crystal	case	theory	remark	E_B(Mo 3d5/2) (E_F = 0, calibrated to one experimental line) [eV]	Mo 3d5/2 relative binding energy (substrate line set to zero) [eV]
bare Mo(110)	surface Mo atom (bonded to 10 Mo, and to 2 C of the adsorbate; 0.1 Å above the adsorbate-free surface's top heavy atom; one of 2 alike) beside intact adsorbed benzene, coverage 0.89 per nm²	PBEsol ΔSCF on r2SCAN+rVV10 geometries	its lab check passed, but had no case like this	227.76	-0.14